{"compound": "BiLa2O8Sb", "space_group": "No. 82", "method": "HSE06 hybrid DFT", "volume [Å³ per atom]": 14.6}
{"compound": "LaO8Si2Ta", "space_group": "No. 82", "system": "Ta_Si^0 center (site 2 of 2), 24-atom cell", "method": "DFT (PBEsol)", "net spin moment of the cell [μB]": 1, "largest spin moment on one atom [μB]": 0.183}